Simulation summary

Task: estimate the DD-RSH-CAM result for substitutional Si on the O site in tetragonal BaTiO3 [P4mm, #99] (substitutional site 1b, coordination number 2 with Ti ligands, mean bond length at the site 2.05 Å) (remark: the perfect host is probably unstable at 0 K; this charge state isn't settled).
Answer: nearest-neighbor Si-O distance (charge state +6) 1.61 angstrom and Si off-site displacement, q = +6 1.66 angstrom